With LAK on r2SCAN geometries, we obtain for an O atom (bonded to 2 Ga and 1 Zn; 3.44 Å from the defect) at interstitial H (charge +1; as a hydroxyl; nearest metals Ga at 2.3 Å, Ga at 2.5 Å, In at 3.2 Å, Ga at 3.4 Å and In at 3.5 Å) in a-InGaZnO4 model prepared by cooling at 270 K/ps (remark: such values missed their lab check; a learned potential made the glass; includes a lasting rearrangement of the glass) an electric quadrupole coupling constant C_Q of the O-17 nucleus of -4.04 MHz.